{"formula": "a-SiO2 of ordinary density, built by bond switching, containing one interstitial Co atom", "case": "Fermi level at mid-gap", "xc": "HSE06 on r2SCAN geometries", "remark": "not checked against measurements; the glass is a bond-switching model", "ground-state charge state [e]": 1}
{"formula": "Co interstitial in a-WO3", "case": "Fermi level at mid-gap", "xc": "r2SCAN+rVV10 on r2SCAN geometries", "remark": "not checked against measurements; a learned potential made the glass", "ground-state charge state [e]": 2}